compound, symmetry, system, functional, remark, result
tetragonal AuAgIn4, P4/mmm, "(101) slab, 7.6 Å slab", r²SCAN+SOC, -, work function 4.03 eV
tetragonal MnAl, P4/mmm, -, PBEsol+DMFT, -, largest lasting moment of a d shell in the paramagnet 2.258 μB; largest instantaneous moment of a d shell 2.755 μB
monoclinic BiAs3Se6, P21/m, -, r²SCAN, doubtful: it includes the strain energy of another functional's geometry, energy of formation -0.16 eV/atom
tetragonal BaMnP, P4/nmm, "(100) slab, 7.5 Å slab", GGA-PBEsol, -, work function 2.92 eV
tetragonal In2Ag12AlGa, I4/mmm, -, AM05, doubtful: it includes the strain energy of another functional's geometry, energy of formation -0.05 eV/atom
orthorhombic CoGa2Al6, Immm, -, MACE-MPA-0 (machine-learned potential), -, shear modulus (Hill average) 28.57 GPa; Young's modulus (Hill average) 76.30 GPa; Poisson's ratio (Hill average) 0.336; longitudinal speed of sound in a polycrystal 5.448 km/s; transverse speed of sound in a polycrystal 2.711 km/s; elastic Debye temperature 351.5 K
orthorhombic MoWPd2Pt2, Pmm2, -, DFT-LDA, -, density of states within about 0.4 eV of the Fermi level 0.594 states/eV per atom
monoclinic YPt2Pd3, C2/m, "point defect Ir_Pt (next to 6 Pd and 6 Pt), site fraction 1/12", SG4, -, density of states within about 0.4 eV of the Fermi level 0.867 states/eV per atom
LuScMn4C4, F222, -, GGA-PBEsol, -, density of states within about 0.4 eV of the Fermi level 0.711 states/eV per atom; highest zone-centre vibration of the computed cell 845.3 cm⁻¹
cubic SrIrSi, P213, "(001) slab, 9.7 Å slab", HSE, -, work function 2.17 eV
tetragonal NbV4Mn5, P4/mmm, "(101) slab, 5.6 Å slab", HSE, -, work function 3.91 eV
trigonal CoNi, P-3m1, "point defect Ni_Co^×, 36-atom supercell, Ni-rich conditions", r²SCAN, -, defect formation energy 0.04 eV
trigonal HfSnSe2Te2, P-3m1, -, r²SCAN+D3(BJ), -, density of states within about 0.4 eV of the Fermi level 0.142 states/eV per atom
orthorhombic Hf2Zr2CN, Cmmm, "(100) slab, 7.5 Å slab", HSE, -, density of states within about 0.2 eV of the Fermi level 0.572 states/eV per atom
orthorhombic NbRuP, Pnma, "(010) slab, 5.6 Å slab", WC, -, work function 4.18 eV
orthorhombic Y3Co2Al9, Immm, "point defect C_i^×, 28-atom cell, μ_i = μ_i(pure element)", MACE-MPA-0 (machine-learned potential), -, defect formation energy 0.29 eV
K2PdS2, Immm, "(100) surface, 7.2 Å film", GGA-PBEsol, -, electron affinity 2.50 eV
hexagonal Zr2Ta3Ir, P63/mmc, "(10-10) slab, 9.5 Å slab", HSE, -, calculated band gap 0.00 eV
tetragonal BaNiZnAs2, I-4m2, "(100) slab, 4.1 Å slab", vdW-DF3-opt1, doubtful: it includes the strain energy of another functional's geometry, surface energy 0.79 J/m2
In2AsSb, P1, "neutral As vacancy (site 2 of 2), 32-atom cell", WC, -, calculated gap between filled and empty levels 0.000 eV
rhombohedral Pd2AgCuIn, R3m, "(11-20) slab, 7.2 Å slab", HSE, "doubtful: the k-mesh, or the interpolation on it, may be too coarse", work function 4.29 eV
rhombohedral FeNiTi2O6, R3, -, BEEF-vdW, doubtful: the cell isn't fully relaxed, energy of formation -2.18 eV/atom
tetragonal K2InGaTe4, I-4, -, r²SCAN, -, volume 38.6 Å³/atom
tetragonal Y2Sc2In2O, I4/mmm, -, MS-PBEl, -, density of states within about 0.4 eV of the Fermi level 0.495 states/eV per atom